Simulation summary

Calculations on a surface O atom (bonded to H and 2 Al; donating an H bond to O; 2.5 Å below the adsorbate-free surface's top heavy atom) beside intact adsorbed AlMe3 on amorphous Al₂O₃ bearing 7.2 OH groups per square nanometer (at a coverage of 0.90/nm²) with r2SCAN+rVV10 (remark: one small patch, and a learned potential made the glass; the surface is metastable, as it has a lower form; at best metastable, as a reacted form is lower; a bond of the surface opens) yield a d_O-H of 1.01 angstrom, a shortest O–Al bond of 1.79 angstrom, a longest O–Al bond of 1.80 angstrom and a length of the hydrogen bond donated to oxygen, measured between H and the acceptor of 1.63 angstrom.